Calculated properties

Within LAK, hexagonal Pd2Si (+2.4% [1-100] uniaxial strain) is found to have a density of states N(E) averaged over approximately EF ± 0.2 eV of 0.215 states/eV per atom, an E_strained − E_unstrained of 1.807 meV per atom and a stress along the uniaxial loading direction (positive for tension) of 1.850 GPa.
Within rev-vdW-DF2, MoPtSe4 in P-6m2 is found to have a density of states N(E) averaged over approximately EF ± 0.2 eV of 0.559 states/eV per atom.
Within PBE, AuBiSe2 in P3m1, #156 (at p = 8 GPa) is found to have a density of states N(E) averaged over approximately EF ± 0.2 eV of 0.704 states/eV per atom.
LaCu2Si2 in I4/mmm, #139 (uniaxial [110] strain of +4.5%, laterally clamped) was studied in PBEsol, where its density of states N(E) averaged over approximately EF ± 0.2 eV equals 0.294 states/eV per atom and its E_strained − E_unstrained equals 17.44 meV per atom.
TaTiNb2Cu4 in P4mm, #99 (at p = 16 GPa) was studied in TPSS, where its density of states N(E) averaged over approximately EF ± 0.2 eV equals 0.792 states/eV per atom.
Within LDA, ordered Sn0.5Ge0.5 in R-3m, #166 (remark: doubtful: the k-mesh, or the interpolation on it, may be too coarse) is found to have a density of states N(E) averaged over approximately EF ± 0.2 eV of 0.047 states/eV per atom.
Within r²SCAN, NaCl-type LaP ((001) plane strained biaxially by +3%, remaining dimensions unchanged) (remark: doubtful) is found to have a density of states N(E) averaged over approximately EF ± 0.2 eV of 0.048 states/eV per atom.
LaPd2Ge2 in I4/mmm, #139 was studied in PBE, where its density of states N(E) averaged over approximately EF ± 0.2 eV equals 0.567 states/eV per atom.
Within PBEsol, InGaNSb in P3m1, #156 ((0001) plane strained biaxially by +3%, remaining dimensions unchanged) is found to have a density of states N(E) averaged over approximately EF ± 0.2 eV of 0.205 states/eV per atom, an E_strained − E_unstrained of 17.91 meV per atom and an average in-plane stress (tensile positive) of 4.257 GPa.
rutile-type IrO2 ((001) plane strained biaxially by -2.25%, remaining dimensions unchanged) was studied in LAK, where its density of states N(E) averaged over approximately EF ± 0.2 eV equals 0.440 states/eV per atom.
As measured, Ir (Fm-3m) has a shear modulus of 200 GPa, a Young's modulus of 528 GPa (fcc, 293 K), a C11 of 600 GPa (single crystal, 294 K) and a C12 of 242 GPa (fcc, 298 K). Within r²SCAN, fcc Ir in Fm-3m is found to have a density of states N(E) averaged over approximately EF ± 0.2 eV of 0.882 states/eV per atom, an average electron speed at the Fermi level of 8.177 10⁵ m/s, an arithmetic mean of the Voigt and Reuss shear moduli of 238.0 GPa, a VRH-averaged elastic modulus E of 590.5 GPa, an elastic constant C11 of 632.7 GPa and an elastic constant C12 of 253.0 GPa.
Within r²SCAN, Co3NiSi4 in R3, #146 is found to have a density of states N(E) averaged over approximately EF ± 0.2 eV of 0.376 states/eV per atom.